Simulation summary

| Crystal | System | Theory | Remark | Result |
|---|---|---|---|---|
| zinc-blende SiC (3C, F-43m) with 3.12% Tl substitution on the Si sublattice (1.5×10²¹ dopants/cm³) | periodically repeated neutral dopants, lattice constants fixed at the undoped r2SCAN values, no SOC | HSE06 on r²SCAN geometries | not checked against measurements; its carriers are neither clearly free nor bound; the valence band edge is ill-defined | computed majority-spin in-gap impurity band centroid above the valence band edge 0.08 eV; computed lowest energy of the dopant-induced majority-spin band in the gap, referenced to the top of the valence band -0.12 eV; computed top of the spin-up (majority) in-gap impurity band, referenced to the valence band top 0.19 eV; occupancy of the majority-spin in-gap impurity band 100 %; Tl contribution to the majority-spin impurity band in the band gap 12 %; contribution from the neighbours of Tl to the impurity band in the band gap (majority spin) 29 % |
| Be-doped 4H-SiC (P6₃mc, 1.56% of C sites substituted, 7.6×10²⁰ cm⁻³) | neutral impurity under periodic boundary conditions, cubic-like (k) site surrounded by 4 Si, site-symmetry group 3m, cell held at the undoped r2SCAN lattice, without spin-orbit coupling | LAK on r²SCAN geometries | not checked against measurements; another form is close in energy, and other methods may prefer it; the valence band edge is ill-defined | computed majority-spin in-gap impurity band centroid above the valence band edge 0.50 eV; computed lowest energy of the dopant-induced majority-spin band in the gap, referenced to the top of the valence band 0.15 eV; computed top of the spin-up (majority) in-gap impurity band, referenced to the valence band top 0.79 eV; occupancy of the majority-spin in-gap impurity band 100 %; Be contribution to the majority-spin impurity band in the band gap 24 %; contribution from the neighbours of Be to the impurity band in the band gap (majority spin) 26 % |
| ZnO (P63mc) with Ce on 2.78% of the Zn sites (1.2×10²¹ cm⁻³) | periodic array of neutral dopants, at the undoped r2SCAN lattice, site symmetry m, no spin-orbit coupling | HSE06 on r²SCAN geometries | not checked against measurements; another form is close in energy, and other methods may prefer it | computed majority-spin in-gap impurity band centroid above the valence band edge 1.90 eV; computed lowest energy of the dopant-induced majority-spin band in the gap, referenced to the top of the valence band 1.83 eV; computed top of the spin-up (majority) in-gap impurity band, referenced to the valence band top 1.92 eV; occupancy of the majority-spin in-gap impurity band 100 %; Ce contribution to the majority-spin impurity band in the band gap 91 %; contribution from the neighbours of Ce to the impurity band in the band gap (majority spin) 3 % |
| hexagonal 2H-MoTe₂ (P63/mmc) with Te sites 1.56% occupied by N (4.1×10²⁰ dopants/cm³) | periodically doped bulk layered solid, neutral dopants, cell held at the pristine r2SCAN+rVV10 size and shape, no spin-orbit interaction | LAK on r²SCAN+rVV10 geometries | not checked against measurements; the valence band edge is ill-defined | computed majority-spin in-gap impurity band centroid above the valence band edge 0.07 eV; computed lowest energy of the dopant-induced majority-spin band in the gap, referenced to the top of the valence band 0.04 eV; computed top of the spin-up (majority) in-gap impurity band, referenced to the valence band top 0.11 eV; occupancy of the majority-spin in-gap impurity band 99 %; N contribution to the majority-spin impurity band in the band gap 7 %; contribution from the neighbours of N to the impurity band in the band gap (majority spin) 14 % |
| Ga-doped ZnTe (F-43m, 5.6×10²⁰ cm⁻³, 3.12% of Zn sites substituted) | ordered doping with neutral centers, lattice parameters constrained to undoped r2SCAN+rVV10 values, excluding spin-orbit coupling | DFT-r2SCAN | not checked against measurements; its carriers are neither clearly free nor bound | computed majority-spin in-gap impurity band centroid above the valence band edge 1.58 eV; computed lowest energy of the dopant-induced majority-spin band in the gap, referenced to the top of the valence band 1.25 eV; computed top of the spin-up (majority) in-gap impurity band, referenced to the valence band top 1.66 eV; occupancy of the majority-spin in-gap impurity band 97 %; Ga contribution to the majority-spin impurity band in the band gap 30 %; contribution from the neighbours of Ga to the impurity band in the band gap (majority spin) 49 % |
| 2H-MoSe2 (P63/mmc) with Br on 1% of the Se sites (3.2×10²⁰ cm⁻³) | bulk layered crystal, periodic array of neutral dopants, at the undoped r2SCAN+rVV10 lattice, no spin-orbit coupling | LAK on r²SCAN+rVV10 geometries | not checked against measurements; its carriers are neither clearly free nor bound | computed majority-spin in-gap impurity band centroid above the valence band edge 1.02 eV; computed lowest energy of the dopant-induced majority-spin band in the gap, referenced to the top of the valence band 0.96 eV; computed top of the spin-up (majority) in-gap impurity band, referenced to the valence band top 1.06 eV; occupancy of the majority-spin in-gap impurity band 51 %; Br contribution to the majority-spin impurity band in the band gap 5 %; contribution from the neighbours of Br to the impurity band in the band gap (majority spin) 53 % |
| MgZnO2 (Pmc21) with W on 3.12% of the Mg sites (6.6×10²⁰ cm⁻³) | ordered alloy, periodic array of neutral dopants, at the undoped r2SCAN lattice, site symmetry m, no spin-orbit coupling | DFT-r2SCAN | not checked against measurements; another form is close in energy, and other methods may prefer it | computed majority-spin in-gap impurity band centroid above the valence band edge 2.23 eV; computed lowest energy of the dopant-induced majority-spin band in the gap, referenced to the top of the valence band 2.11 eV; computed top of the spin-up (majority) in-gap impurity band, referenced to the valence band top 2.33 eV; occupancy of the majority-spin in-gap impurity band 100 %; W contribution to the majority-spin impurity band in the band gap 64 %; contribution from the neighbours of W to the impurity band in the band gap (majority spin) 19 % |
| 3C-SiC (F-43m) with V on 6.25% of the Si sites (3.0×10²¹ cm⁻³) | periodic array of neutral dopants, at the undoped r2SCAN lattice, site symmetry -42m, no spin-orbit coupling | LAK on r²SCAN geometries | not checked against measurements; another form is close in energy, and other methods may prefer it | computed majority-spin in-gap impurity band centroid above the valence band edge 1.38 eV; computed lowest energy of the dopant-induced majority-spin band in the gap, referenced to the top of the valence band 1.28 eV; computed top of the spin-up (majority) in-gap impurity band, referenced to the valence band top 1.47 eV; occupancy of the majority-spin in-gap impurity band 100 %; V contribution to the majority-spin impurity band in the band gap 82 %; contribution from the neighbours of V to the impurity band in the band gap (majority spin) 4 % |
| γ-polytype InSe (R3m) where Br occupies 6.25% of the Se sites, dopant density 1.1 × 10²¹ cm⁻³ | bulk layered crystal, periodic array of neutral dopants, site bound to 3 In within the top half of its layer (z axis), at the pristine r2SCAN+rVV10 lattice, dopant on a 3m site, spin-orbit coupling not included | HSE06 on r²SCAN+rVV10 geometries | not checked against measurements; another form is close in energy, and other methods may prefer it; its carriers are neither clearly free nor bound | computed majority-spin in-gap impurity band centroid above the valence band edge 1.18 eV; computed lowest energy of the dopant-induced majority-spin band in the gap, referenced to the top of the valence band 0.65 eV; computed top of the spin-up (majority) in-gap impurity band, referenced to the valence band top 1.40 eV; occupancy of the majority-spin in-gap impurity band 90 %; Br contribution to the majority-spin impurity band in the band gap 11 %; contribution from the neighbours of Br to the impurity band in the band gap (majority spin) 37 % |